Calculated properties

C8H10 (P21/c), at 3 GPa; revTPSS; calculated band gap 4.16 eV
NiRu7 (P-6m2); DFT-PBEsol; calculated band gap 0.00 eV
triclinic ScSeCl7 (P1, No. 1); GW (G0W0 from r²SCAN); calculated band gap 5.42 eV
Y2Cu2Te (P-6m2); MS2; calculated band gap 0.00 eV
trigonal scandium indium aluminum nitride (ScInAlN3) (P3m1, No. 156); hybrid DFT (HSE06); calculated band gap 1.99 eV
monoclinic InSbSe4 (P2/m, No. 10); HISS; calculated band gap 0.00 eV
CsKSF6 (P312), on the lattice of CsKSeF6; DFT-PBEsol; calculated band gap 4.03 eV
orthorhombic Mg2IrRhZn4 intermetallic (Amm2, No. 38); vdW-DF-cx; calculated band gap 0.00 eV
trigonal In2Al4As3P3 (P3m1, No. 156), +0.75% equibiaxial strain in (0001); optPBE-vdW; calculated band gap 0.99 eV
trigonal InAl5P2As4 (P3m1, No. 156), -1.5% equibiaxial strain in (0001), other strain components zero; hybrid DFT (HSE06); calculated band gap 1.21 eV
NaIn3As2S2 (P-4m2); TPSSh; calculated band gap 1.14 eV
rhombohedral Cs4Hg4Tl4BiSb3 (R3m, No. 160); hybrid DFT (HSE06); calculated band gap 0.00 eV
monoclinic C10H4P2S2 (P2_1/c, No. 14); r²SCAN+D3(BJ); calculated band gap 1.30 eV
Cu2HgGeSe2Te2 (P1); DFT-PBEsol; calculated band gap 0.00 eV
hexagonal rubidium lithium molybdate (P6_3, No. 173); WC; calculated band gap 4.69 eV
trigonal WTaCo8Al2 intermetallic (P3m1, No. 156); DFT-PBEsol; calculated band gap 0.00 eV